{"formula": "CMoNTa", "sg": "P3m1", "xc": "PBEsol", "average DOS within approximately ±0.4 eV of the Fermi level [states/eV per atom]": 0.393}
{"formula": "Cu6ZnO8", "sg": "Fm-3m", "case": "-0.5% uniaxial strain along [111]", "xc": "SevenNet-l3i5 (machine-learned potential)", "elastic strain energy [meV atom⁻¹]": 0.069, "uniaxial stress (+ tensile, − compressive) [GPa]": -0.359}
{"formula": "LaPb₂PtSi", "sg": "I4mm", "case": "uniaxial strain ε = +1.2% along [110]", "xc": "LAK", "average DOS within approximately ±0.2 eV of the Fermi level [states/eV per atom]": 0.268}
{"formula": "Bi₂InSn₂Tl", "sg": "Pm", "xc": "PBEsol", "remark": "doubtful", "average DOS within approximately ±0.4 eV of the Fermi level [states/eV per atom]": 0.482}
{"formula": "S₆Sn₅Te₄", "sg": "P3m1", "case": "biaxial ε∥ = +1.6%, (0001) plane", "xc": "rev-vdW-DF2", "average DOS within approximately ±0.4 eV of the Fermi level [states/eV per atom]": 0.388, "mean in-plane stress (negative in compression) [GPa]": 1.276}
{"formula": "Se₄Te₂TiW₂", "sg": "P3m1", "xc": "PET-MAD-S 1.6 (machine-learned potential)", "remark": "doubtful: it includes the strain energy of another functional's geometry", "E_form [eV atom⁻¹]": -0.59}
{"formula": "Ba₃O₉TaTi₂", "sg": "P3̄m1", "xc": "MS-B86bl", "average DOS within approximately ±0.4 eV of the Fermi level [states/eV per atom]": 0.218}
{"formula": "Lu₃Ni₂Pd", "sg": "P4/mmm", "case": "biaxial ε∥ = -2%, (100) plane", "xc": "WC", "average DOS within approximately ±0.2 eV of the Fermi level [states/eV per atom]": 0.602}
{"formula": "21R-CSi", "case": "shear strain of +4.5% between the [11̄00] and [112̄0] directions", "xc": "PBEsol", "orientationally averaged effective hole mass (harmonic average) [m_0]": 0.638, "elastic strain energy [meV atom⁻¹]": 12.40, "τ [GPa]": 8.524, "expt.": "unstrained CSi (α, hexagonal, P63mc): hole mass = 1 m_e"}
{"formula": "Nb4Cr", "sg": "I4/m", "xc": "TM", "average DOS within approximately ±0.2 eV of the Fermi level [states/eV per atom]": 1.276}
{"formula": "As₄HgSc₄Se", "sg": "R3m", "xc": "SCAN", "orientationally averaged effective hole mass (harmonic average) [m_0]": 0.604}
{"formula": "Cr₃Pd₅Pt₂", "sg": "P4/mmm", "xc": "r²SCAN", "total magnetic moment per atom [Bohr magnetons per atom]": 1.09}
{"formula": "CoPd₃", "sg": "P4/nmm", "xc": "r²SCAN+rVV10", "remark": "doubtful", "highest spin magnetic moment among all atomic sites [μB]": 2.043, "expt.": "CoPd3 (phase not stated): ordered moment = 2 μB (for Co, neutron diffraction)"}
{"formula": "AlCrNi₆", "sg": "P4/mmm", "case": "lattice parameters set to CrNi₆Sn values", "xc": "r²SCAN", "average DOS within approximately ±0.2 eV of the Fermi level [states/eV per atom]": 1.078, "degree of spin polarisation around EF [%]": 0.82}
{"formula": "CdHg₄SSe₃Te", "sg": "C222₁", "case": "biaxial ε∥ = -2%, (010) plane", "xc": "HSEsol", "volume per atom [Å³/atom]": 28.3}
{"formula": "C₅Hf₃In₂NY", "sg": "P1", "xc": "PET-OMAD-S (machine-learned potential)", "lowest Γ-point phonon frequency excluding acoustic modes (imaginary reported as negative) [cm-1]": 92.37}
{"formula": "Bi₂ClO₄Sc", "sg": "P4/mmm", "xc": "HISS", "theoretical direct band gap [eV]": 3.346}
{"formula": "AgCu₂Ru₃", "sg": "P3m1", "xc": "r²SCAN", "average DOS within approximately ±0.2 eV of the Fermi level [states/eV per atom]": 1.009}
{"formula": "CaGeTe₂", "sg": "Imma", "xc": "HSE06", "volume per atom [Å³/atom]": 29.8}
{"formula": "P₂S₃", "sg": "P2₁/m", "xc": "PBEsol+D3(BJ)", "theoretical band gap [eV]": 0.00}
{"formula": "Ni₆Pd₂SbSn₃", "sg": "Pmm2", "case": "+1% strain along [001], no Poisson relaxation", "xc": "r²SCAN", "⟨dNN⟩ [Å]": 2.558, "shortest Sb–neighbor distance in the first coordination shell [Å]": 2.617, "distance from Sb to its farthest first-shell neighbor [Å]": 2.938}
{"formula": "LaMnSi₂Ti", "sg": "I4̄m2", "xc": "r²SCAN", "remark": "doubtful", "lowest Γ-point phonon frequency excluding acoustic modes (imaginary reported as negative) [cm-1]": 141.6}
{"formula": "Cu₂Rb₂STe", "sg": "Amm2", "xc": "PBE0", "theoretical band gap [eV]": 3.24}
{"formula": "TiV₂W", "sg": "Immm", "case": "ε_biax = -3% in the (100) plane, all other strains zero", "xc": "HSE06", "theoretical band gap [eV]": 0.00}